Simulation summary

[HSE06 (partly with r2SCAN force constants) + T-matrix and Boltzmann transport] bixbyite In2O3 (Ia-3), Cr on In's site, C2-symmetric In site, neutral, 3 unpaired electrons, 1e20 defects/cm³ (remark: the same calculation in r2SCAN missed its lab check; leaves out scattering by the defect's spin or reorientation): mean phonon-defect scattering rate at 0.5 THz (mass perturbation only) = 0.0043 ns⁻¹, mean phonon-defect scattering rate at 1 THz (mass perturbation only) = 0.066 ns⁻¹, mean phonon-defect scattering rate at 1.5 THz (mass perturbation only) = 0.33 ns⁻¹, mean phonon-defect scattering rate at 2 THz (mass perturbation only) = 1.0 ns⁻¹, mean phonon-defect scattering rate at 3 THz (mass perturbation only) = 5.8 ns⁻¹, mean phonon-defect scattering rate at 4 THz (mass perturbation only) = 23 ns⁻¹
[TASK on r2SCAN geometries] GaSb:Be (F-43m, [Be] = 1.1×10²¹ cm⁻³, 6.25% of the Ga sublattice), without spin-orbit coupling, r2SCAN+rVV10 cell size and shape kept as before doping, periodically spaced neutral dopants (remark: the same calculation in HSE06 missed its lab check): computed Eg(doped) − Eg(undoped), taken between host-like band edges = 0.091 eV